Computed values

Formula, Space group, Case, Theory, Remark, Result, lab value
As2MgNiO7, P2_1/c, -, r2SCAN+U, without scattering by spins, "r2SCAN+U phonon thermal conductivity in the a direction at room temperature from Boltzmann transport theory 3.50 W m⁻¹ K⁻¹; lattice thermal conductivity along the b axis at room temperature (BTE, r2SCAN+U) 3.47 W m⁻¹ K⁻¹; κ_ph ∥ c (300 K, BTE, r2SCAN with Hubbard U) 4.03 W m⁻¹ K⁻¹; maximum directional κ_L at room temperature from the r2SCAN+U phonon Boltzmann transport equation 4.19 W m⁻¹ K⁻¹; r2SCAN+U BTE mean phonon thermal conductivity at room temperature neglecting phonon-isotope scattering 3.51 W m⁻¹ K⁻¹", -
LiMgAg4, C2/m, (101) surface, r2SCAN, -, specific surface energy 0.9 J m-2, -
Co2HoSi2, I4/mmm, -, "r2SCAN+rVV10, from the optical spectrum", -, free-carrier plasma energy 4.12 eV, -
Al8CaCu4, I4/mmm, -, r2SCAN, -, "RMS Fermi velocity v_F,rms 7.48 10⁵ m/s; a-axis plasma frequency 4.54 eV; ω_p,b 4.54 eV; unscreened plasma frequency along c 4.42 eV", -
As2BaZn2, Pnma, -, "HSE06, with r2SCAN's spin-orbit correction", -, computed absorber energy bandgap (E_g) in the photodiode 0.63 eV, -
CuSb3Zr2, P-4m2, -, r2SCAN+rVV10, -, enthalpy of formation -0.5 eV/atom, -
Ba2O11Te2V2, P2_1/m, -, Boltzmann equation in r2SCAN+U, -, off-diagonal share of the phonon thermal conductivity at room temperature (Hubbard-corrected r2SCAN) 40.54 %; ratio of maximum to minimum directional lattice thermal conductivity at room temperature from the Boltzmann transport equation with r2SCAN+U 1.46; minimum over directions of the lattice thermal conductivity κ_l at room temperature from Boltzmann transport using r2SCAN with a Hubbard U correction 0.74 W m⁻¹ K⁻¹; mode-averaged phonon linewidth normalized by frequency at room temperature in r2SCAN with a Hubbard U correction 5.6 %; average lattice thermal conductivity at room temperature from the Boltzmann transport equation with r2SCAN+U 0.91 W m⁻¹ K⁻¹, -
BaF4Fe, Cmc2_1, -, r2SCAN+U, -, crystallographic density D_x 4.88 g/cm^3; energy relative to the most stable decomposition products -4 meV/atom, density 4.74 g/cm³
Cd2ZnS3, Cc, -, HSE06, -, computed minimum vertical gap between the valence and conduction bands 2.44 eV, -
NaSn4Te5, Immm, -, r2SCAN+rVV10, -, enthalpy of formation -0.4 eV/atom, -
LiRh4Sc3, R-3m, -, r2SCAN, -, mean atomic volume 16 Å3/atom, -
GeO6SrTe, P312, -, r2SCAN, -, crystallographic density D_x 5.24 g/cm^3; crystal binding energy relative to isolated atoms 4.75 eV/atom, -
Mo3Al2C, P4132, -, r2SCAN, -, crystallographic density D_x 7.31 g/cm^3; energy relative to the most stable decomposition products 60 meV/atom; crystal binding energy relative to isolated atoms 5.48 eV/atom; DOS(E_F) 0.61 per eV per atom, -
Pt2Se3Tl, P-3m1, "temperature: 900, bands: hse06, carriers: holes, doping: 19", strained cells' stresses (r2SCAN+rVV10), -, longitudinal elastic stiffness given to AMSET 73 GPa, -
Li4Mn3O8, C2/m, -, r2SCAN+U, -, modulus of rigidity (G) 77 GPa; Young's modulus E 188 GPa, -
MnSb2Sr(102), P4/nmm, -, r2SCAN, -, valence band maximum below the vacuum level 3.7 eV, -
NaSr3, Pm-3m, -, r2SCAN, -, enthalpy of formation 0.1 eV/atom, -
AsSe2, P2_1, -, r2SCAN+rVV10, -, modulus of rigidity (G) 11 GPa; Young's modulus E 28 GPa, -
BeTe4Zn3(102), I-42m, -, r2SCAN+rVV10, -, specific surface energy 0.5 J m-2, -
titanium tritelluride(001), P2_1/m, -, r2SCAN+rVV10, -, specific surface energy 0.2 J m-2, -
S2Sc, C2/m, -, r2SCAN, -, r2SCAN Boltzmann-transport lattice thermal conductivity κ_l along the best-conducting direction at room temperature 10.03 W m⁻¹ K⁻¹, -
HfN6Zr5(131), C2/m, -, r2SCAN, -, vacuum work function 2.1 eV, -
Ga2SrTe4, Cccm, -, AMSET (on r2SCAN's bands), -, electron mobility in the photodiode 152.3 cm² V⁻¹ s⁻¹; μ_p in the photodiode 39.2 cm² V⁻¹ s⁻¹, -
AlC4Sc3, Immm, -, anisotropic Eliashberg theory in r2SCAN, -, "anisotropic Eliashberg T_c (r2SCAN, with any spin-orbit correction) 0.0 K", -